Task: estimate the r2SCAN result for LaMg4Cu2 (space group P42/mnm).
Answer: mean net atomic charge of La from Bader analysis 1.30 e, mean net atomic charge of Mg from Bader analysis 1.25 e and mean net atomic charge of Cu from Bader analysis -3.16 e

Task: estimate the r2SCAN+rVV10 result for Al(OH)2Cl·2H2O (space group C2/c).
Answer: mean net atomic charge of Al from Bader analysis 2.61 e, mean net atomic charge of O from Bader analysis -1.40 e, mean net atomic charge of H from Bader analysis 0.62 e and mean net atomic charge of Cl from Bader analysis -0.75 e

Q: What does r2SCAN+rVV10 give for K3Mg2PaSe6 (space group C2/m)?
A: The mean net atomic charge of K from Bader analysis is 0.79 e, the mean net atomic charge of Mg from Bader analysis is 1.69 e, the mean net atomic charge of Pa from Bader analysis is 2.22 e and the mean net atomic charge of Se from Bader analysis is -1.33 e.

Task: estimate the r2SCAN result for Na2Bi(CO3)(PO4) (space group P21/m).
Answer: mean net atomic charge of Na from Bader analysis 0.90 e, mean net atomic charge of Bi from Bader analysis 2.03 e, mean net atomic charge of C from Bader analysis 2.35 e, mean net atomic charge of P from Bader analysis 3.85 e and mean net atomic charge of O from Bader analysis -1.43 e

Task: estimate the r2SCAN+rVV10 result for BaSnAsO (space group P63mc).
Answer: mean net atomic charge of Ba from Bader analysis 1.49 e, mean net atomic charge of Sn from Bader analysis 0.89 e, mean net atomic charge of As from Bader analysis -1.02 e and mean net atomic charge of O from Bader analysis -1.36 e

Q: What does r2SCAN give for Ba8InSn2 (space group C2/m)?
A: The mean net atomic charge of Ba from Bader analysis is 0.87 e, the mean net atomic charge of In from Bader analysis is -2.45 e and the mean net atomic charge of Sn from Bader analysis is -2.27 e.

Q: What does r2SCAN give for LaCrO4Br (space group C2/m)?
A: The mean net atomic charge of La from Bader analysis is 2.24 e, the mean net atomic charge of Cr from Bader analysis is 2.22 e, the mean net atomic charge of Br from Bader analysis is -0.66 e and the mean net atomic charge of O from Bader analysis is -0.95 e.

Task: estimate the r2SCAN result for Ti8Sn2Sb (space group C2/m).
Answer: mean net atomic charge of Ti from Bader analysis 0.56 e, mean net atomic charge of Sn from Bader analysis -1.47 e and mean net atomic charge of Sb from Bader analysis -1.52 e

Task: estimate the r2SCAN result for CaNi2As2 (space group P4/nmm).
Answer: mean net atomic charge of Ca from Bader analysis 1.41 e, mean net atomic charge of Ni from Bader analysis -0.11 e and mean net atomic charge of As from Bader analysis -0.59 e

Task: estimate the r2SCAN+rVV10 result for C13H22O4 (space group P-1).
Answer: mean net atomic charge of C from Bader analysis 0.27 e, mean net atomic charge of H from Bader analysis 0.05 e and mean net atomic charge of O from Bader analysis -1.13 e

Q: What does r2SCAN give for CaAuGa4 (space group Cmcm)?
A: The mean net atomic charge of Ca from Bader analysis is 1.37 e, the mean net atomic charge of Au from Bader analysis is -1.28 e and the mean net atomic charge of Ga from Bader analysis is -0.02 e.

Task: estimate the r2SCAN result for Cd2Si(P2O7)2 (space group C2/c).
Answer: mean net atomic charge of Cd from Bader analysis 1.47 e, mean net atomic charge of Si from Bader analysis 3.38 e, mean net atomic charge of P from Bader analysis 3.89 e and mean net atomic charge of O from Bader analysis -1.56 e

Task: estimate the r2SCAN+rVV10 result for TlAuPSe2S (space group C2/m).
Answer: mean net atomic charge of Tl from Bader analysis 0.65 e, mean net atomic charge of Au from Bader analysis -0.01 e, mean net atomic charge of P from Bader analysis 0.80 e, mean net atomic charge of Se from Bader analysis -0.29 e and mean net atomic charge of S from Bader analysis -0.85 e

Task: estimate the r2SCAN result for NaAg2PO4 (space group I-42m).
Answer: mean net atomic charge of Na from Bader analysis 0.90 e, mean net atomic charge of Ag from Bader analysis 0.65 e, mean net atomic charge of P from Bader analysis 3.83 e and mean net atomic charge of O from Bader analysis -1.51 e

Task: estimate the r2SCAN result for MgPd6Pt5 (space group Cmmm).
Answer: mean net atomic charge of Mg from Bader analysis 1.64 e, mean net atomic charge of Pd from Bader analysis -0.04 e and mean net atomic charge of Pt from Bader analysis -0.28 e

Task: estimate the r2SCAN result for RuRhPt6 (space group P4/mmm).
Answer: mean net atomic charge of Ru from Bader analysis 0.58 e, mean net atomic charge of Rh from Bader analysis 0.24 e and mean net atomic charge of Pt from Bader analysis -0.14 e

Q: What does r2SCAN give for MgCoGa2 (space group P21/c)?
A: The mean net atomic charge of Mg from Bader analysis is 1.58 e, the mean net atomic charge of Co from Bader analysis is -1.01 e and the mean net atomic charge of Ga from Bader analysis is -0.29 e.

Task: estimate the r2SCAN result for Y2VIr4Ge3 (space group P-4m2).
Answer: mean net atomic charge of Y from Bader analysis 1.81 e, mean net atomic charge of V from Bader analysis 1.13 e, mean net atomic charge of Ir from Bader analysis -1.34 e and mean net atomic charge of Ge from Bader analysis 0.20 e

Task: estimate the r2SCAN result for V4ZnSnC2 (space group P-6m2).
Answer: mean net atomic charge of V from Bader analysis 1.22 e, mean net atomic charge of Zn from Bader analysis -0.57 e, mean net atomic charge of Sn from Bader analysis -0.61 e and mean net atomic charge of C from Bader analysis -1.84 e

Q: What does r2SCAN give for Ba2CuGe2Si (space group Fmmm)?
A: The mean net atomic charge of Ba from Bader analysis is 1.24 e, the mean net atomic charge of Cu from Bader analysis is -0.31 e, the mean net atomic charge of Ge from Bader analysis is -0.79 e and the mean net atomic charge of Si from Bader analysis is -0.59 e.

Task: estimate the r2SCAN+U result for SrPb2NpO6 (space group R3).
Answer: mean net atomic charge of Sr from Bader analysis 1.63 e, mean net atomic charge of Pb from Bader analysis 1.38 e, mean net atomic charge of Np from Bader analysis 2.79 e and mean net atomic charge of O from Bader analysis -1.20 e

Task: estimate the r2SCAN result for Sr2AuN (space group R3m).
Answer: mean net atomic charge of Sr from Bader analysis 1.40 e, mean net atomic charge of Au from Bader analysis -0.86 e and mean net atomic charge of N from Bader analysis -1.93 e

Task: estimate the r2SCAN result for Ca2IrPd3Ga4 (space group P-4m2).
Answer: mean net atomic charge of Ca from Bader analysis 1.45 e, mean net atomic charge of Ir from Bader analysis -1.12 e, mean net atomic charge of Pd from Bader analysis -0.96 e and mean net atomic charge of Ga from Bader analysis 0.27 e

Task: estimate the r2SCAN result for Mg2NiAg (space group P4/mmm).
Answer: mean net atomic charge of Mg from Bader analysis 1.56 e, mean net atomic charge of Ni from Bader analysis -1.52 e and mean net atomic charge of Ag from Bader analysis -1.60 e

Task: estimate the r2SCAN result for BaSi6N8 (space group Imm2).
Answer: mean net atomic charge of Ba from Bader analysis 1.58 e, mean net atomic charge of Si from Bader analysis 2.92 e and mean net atomic charge of N from Bader analysis -2.39 e

Q: What does r2SCAN give for CaRhCuGe2 (space group I-4m2)?
A: The mean net atomic charge of Ca from Bader analysis is 1.42 e, the mean net atomic charge of Rh from Bader analysis is -0.72 e, the mean net atomic charge of Cu from Bader analysis is -0.07 e and the mean net atomic charge of Ge from Bader analysis is -0.32 e.

Task: estimate the r2SCAN+rVV10 result for Y3GaS (space group P21/m).
Answer: mean net atomic charge of Y from Bader analysis 1.38 e, mean net atomic charge of Ga from Bader analysis -2.34 e and mean net atomic charge of S from Bader analysis -1.79 e

Task: estimate the r2SCAN result for CaIr3Si7 (space group R-3c).
Answer: mean net atomic charge of Ca from Bader analysis 1.39 e, mean net atomic charge of Ir from Bader analysis -1.78 e and mean net atomic charge of Si from Bader analysis 0.57 e

Q: What does r2SCAN+rVV10 give for RbH2Cl (space group Pmmn)?
A: The mean net atomic charge of Rb from Bader analysis is 0.86 e, the mean net atomic charge of H from Bader analysis is -0.01 e and the mean net atomic charge of Cl from Bader analysis is -0.85 e.

Q: What does r2SCAN give for Y4GeTeS2 (space group P2/m)?
A: The mean net atomic charge of Y from Bader analysis is 1.73 e, the mean net atomic charge of Ge from Bader analysis is -2.13 e, the mean net atomic charge of Te from Bader analysis is -1.46 e and the mean net atomic charge of S from Bader analysis is -1.66 e.

Task: estimate the r2SCAN result for Cs3RbK2F6 (space group C2/m).
Answer: mean net atomic charge of Cs from Bader analysis 0.88 e, mean net atomic charge of Rb from Bader analysis 0.88 e, mean net atomic charge of K from Bader analysis 0.88 e and mean net atomic charge of F from Bader analysis -0.88 e

Task: estimate the r2SCAN result for ZrTaO4 (space group P21/c).
Answer: mean net atomic charge of Zr from Bader analysis 2.56 e, mean net atomic charge of Ta from Bader analysis 2.78 e and mean net atomic charge of O from Bader analysis -1.34 e